## AuGe2Pd8 (C2/m, #12), -1.5% biaxial strain in the (001) plane
r2SCAN results
density of states within about 0.4 eV of the Fermi level: 0.420 states/eV per atom
energy relative to the unstrained cell: 4.013 meV/atom
mean in-plane stress, positive in tension: -2.717 GPa

## La4PtS2Se (Imma, #74), Imma order with 62% unlike pairs
PBEsol results
density of states within about 0.4 eV of the Fermi level: 0.645 states/eV per atom
shear modulus (Hill average): 33.86 GPa
Young's modulus (Hill average): 89.08 GPa
highest zone-centre vibration of the computed cell: 239.1 cm⁻¹
energy relative to the P2/m order: 7.964 meV/atom
Poisson's ratio (Hill average): 0.315